Calculated properties

Calculations on an O atom (bonded to 3 In and 1 Ga at 1.94 to 2.34 Å) in amorphous oxide of In and Ga in the atomic ratio 2:1 (sample 6, generated by quenching, no defect introduced) with HSE06 on r2SCAN geometries (remark: such values missed their lab check; a learned potential made the glass) yield an oxygen-17 quadrupolar coupling C_Q of -2.70 MHz.
With HSE06 on r2SCAN geometries, we obtain for an O atom (bonded to 1 Ga and 2 Zn at 1.81 to 1.98 Å) in amorphous mixed oxide of indium, gallium and zinc in the atomic proportions 1:3:6 (sample 6, generated by quenching, no defect introduced) (remark: such values missed their lab check; a learned potential made the glass) an oxygen-17 quadrupolar coupling C_Q of 4.38 MHz.
Calculations on an O atom (neighbours Ga at 1.92 Å (which has 5 O), Ga at 1.94 Å (3 O), Zn at 2.02 Å (4 O), Zn at 2.05 Å (4 O); 2.94 Å from the defect) at an O vacancy holding one H (charge +1; as H on metal; the missing O was bonded to 2 Ga and 2 Zn; nearest metals Ga at 2.2 Å, Zn at 2.4 Å, Ga at 2.4 Å, Zn at 2.6 Å and Ga at 3.5 Å) in amorphous oxide of Ga and Zn in the atomic ratio 2:1 with HSE06 on r2SCAN geometries (remark: such values missed their lab check; a learned potential made the glass) yield an oxygen-17 quadrupolar coupling C_Q of -3.00 MHz and an electric field gradient asymmetry parameter of 0.36.
With HSE06 on r2SCAN geometries, we obtain for an O atom (neighbours Ga at 1.85 Å (which has 4 O), Ga at 1.93 Å (5 O), Ga at 1.93 Å (5 O); 3.09 Å from the defect) at an O vacancy (charge 0; the missing O was bonded to 3 Ga; nearest metals Ga at 1.6 Å, Ga at 1.7 Å, Ga at 2.3 Å, Ga at 2.9 Å and Ga at 3.1 Å) in amorphous oxide of In and Ga in the atomic ratio 1:2 (remark: such values missed their lab check; a learned potential made the glass) an oxygen-17 quadrupolar coupling C_Q of 5.66 MHz and an electric field gradient asymmetry parameter of 0.77.
With r2SCAN, we obtain for an O atom (bonded to 4 In and 1 Zn at 2.20 to 2.40 Å) in amorphous mixed oxide of indium, gallium and zinc in the atomic proportions 3:2:1 (sample 3, generated by quenching, no defect introduced) (remark: such values missed their lab check; a learned potential made the glass) an oxygen-17 quadrupolar coupling C_Q of -1.73 MHz and an electric field gradient asymmetry parameter of 0.28.
Calculations on an O atom (bonded to 2 Ga and 1 Zn at 1.81 to 1.95 Å) (the lower in coupling of 2 such) in amorphous Ga-Zn oxide (Ga:Zn = 1:1) (defect-free, quenched sample 4) with r2SCAN (remark: such values missed their lab check; a learned potential made the glass; the sign means little, as η is near 1) yield an oxygen-17 quadrupolar coupling C_Q of -4.47 MHz and an electric field gradient asymmetry parameter of 0.92.
Calculations on an O atom (bonded to 3 Ga; 2.87 Å from the defect) at interstitial H (charge -1; as H on metal; nearest metals Ga at 1.6 Å, Ga at 2.3 Å, Ga at 2.4 Å, Ga at 2.8 Å and Ga at 3.0 Å) in amorphous oxide of In and Ga in the atomic ratio 1:5 with HSE06 on r2SCAN geometries (remark: such values missed their lab check; a learned potential made the glass; usually not the lowest form at this charge) yield an oxygen-17 quadrupolar coupling C_Q of 5.27 MHz.
Calculations on an O atom (bonded to 4 In at 2.12 to 2.34 Å) in amorphous In-Zn oxide (In:Zn = 2:1) (defect-free, quenched sample 6) with HSE06 on r2SCAN geometries (remark: such values missed their lab check; a learned potential made the glass) yield an oxygen-17 quadrupolar coupling C_Q of -2.32 MHz.
Calculations on an O atom (bonded to 3 Ga; 3.92 Å from the defect) at interstitial H (charge +1; as a hydroxyl; nearest metals Ga at 2.4 Å, Zn at 2.5 Å, Ga at 3.1 Å, Ga at 3.2 Å and Ga at 3.3 Å) in amorphous In-Ga-Zn oxide (In:Ga:Zn = 1:4:1) with r2SCAN (remark: such values missed their lab check; a learned potential made the glass; includes a lasting rearrangement of the glass) yield an oxygen-17 quadrupolar coupling C_Q of 6.23 MHz and an electric field gradient asymmetry parameter of 0.17.
Calculations on an O atom (bonded to 1 In and 3 Zn; 3.64 Å from the defect) at an O vacancy (charge +2; the missing O was bonded to 1 In and 3 Zn; nearest metals Zn at 2.2 Å, Zn at 2.4 Å, Zn at 2.4 Å, In at 2.6 Å and Zn at 3.1 Å) in amorphous oxide of In and Zn in the atomic ratio 1:3 with r2SCAN (remark: such values missed their lab check; a learned potential made the glass) yield an oxygen-17 quadrupolar coupling C_Q of -3.59 MHz and an electric field gradient asymmetry parameter of 0.86.
Calculations on an O atom (bonded to 4 Zn; 3.58 Å from the defect) at interstitial H (charge -1; as a hydroxyl; nearest metals Zn at 2.5 Å, Ga at 2.5 Å, Zn at 2.6 Å, Zn at 2.7 Å and Zn at 3.0 Å) in amorphous oxide of Ga and Zn in the atomic ratio 1:2 with HSE06 on r2SCAN geometries (remark: such values missed their lab check; a learned potential made the glass; metals trap two of the electrons, and in HSE06 such forms are almost never as stable as charge +1; includes a lasting rearrangement of the glass) yield an oxygen-17 quadrupolar coupling C_Q of -2.45 MHz.
With r2SCAN, we obtain for an O atom (bonded to 2 In, 1 Ga and 1 Zn; 3.99 Å from the defect) at interstitial H (charge +1; as a hydroxyl; nearest metals Zn at 2.5 Å, In at 2.6 Å, In at 2.7 Å, Zn at 2.9 Å and In at 3.1 Å) in amorphous In-Ga-Zn oxide (In:Ga:Zn = 2:1:2) (remark: such values missed their lab check; a learned potential made the glass) an oxygen-17 quadrupolar coupling C_Q of -1.65 MHz and an electric field gradient asymmetry parameter of 0.70.
Calculations on an O atom (bonded to 4 In; 3.51 Å from the defect) at interstitial H (charge +1; as a hydroxyl; nearest metals In at 2.5 Å, In at 2.7 Å, In at 2.9 Å, In at 3.0 Å and In at 3.1 Å) in amorphous oxide of In and Ga in the atomic ratio 3:1 with HSE06 on r2SCAN geometries (remark: such values missed their lab check; a learned potential made the glass) yield an oxygen-17 quadrupolar coupling C_Q of 1.95 MHz.
Calculations on an O atom (bonded to 5 Zn at 2.00 to 2.31 Å) in amorphous oxide of Ga and Zn in the atomic ratio 1:5 (sample 5, generated by quenching, no defect introduced) with HSE06 on r2SCAN geometries (remark: such values missed their lab check; a learned potential made the glass) yield an oxygen-17 quadrupolar coupling C_Q of 4.66 MHz.
Calculations on an O atom (bonded to 4 In at 2.12 to 2.23 Å) in amorphous mixed oxide of indium, gallium and zinc in the atomic proportions 10:1:1 (sample 5, generated by quenching, no defect introduced) with r2SCAN (remark: such values missed their lab check; a learned potential made the glass; the sign means little, as η is near 1) yield an oxygen-17 quadrupolar coupling C_Q of -1.91 MHz and an electric field gradient asymmetry parameter of 0.95.
With LAK on r2SCAN geometries, we obtain for an O atom (bonded to 2 Ga and 1 Zn; 2.78 Å from the defect) at an O vacancy with one H 2.2 Å away (charge -1; as H on metal; the missing O was bonded to 2 Ga and 1 Zn; the metals nearest to the vacant site are Ga at 1.4 Å, Ga at 1.6 Å, Zn at 2.4 Å, Ga at 2.7 Å and Zn at 3.1 Å) in amorphous oxide of Ga and Zn in the atomic ratio 5:1 (remark: such values missed their lab check; a learned potential made the glass; metals trap two of the electrons) an oxygen-17 quadrupolar coupling C_Q of 5.50 MHz.